Calculated properties

| compound | case | functional | remark | (0/-1) charge transition level above the a-Si3N4 VBM [eV] | separation between the amorphous Si3N4 conduction-band edge and the 0/-1 trap level, EC − Et [eV] | (0/-1) charge transition level above the a-SiO2 VBM [eV] | separation between the amorphous SiO2 conduction-band edge and the 0/-1 trap level, EC − Et [eV] | (-1/-2) charge transition level above the a-Si3N4 VBM [eV] | separation between the amorphous Si3N4 conduction-band edge and the -1/-2 trap level, EC − Et [eV] |
|---|---|---|---|---|---|---|---|---|---|
| O interstitial defect near the interface between SiO2 and the underlying Si3N4 | on the a-Si3N4 side, 2.9 Å from interface 1, bonds to Si: 2 at charge +1, 2 at charge -2 | HSE06 | one site in one model; a metastable level; includes a wider rearrangement of the stack; not converged with the cell's size; this method missed its lab check | 3.17 | 1.28 | 5.58 | 1.89 | 2.84 | 1.60 |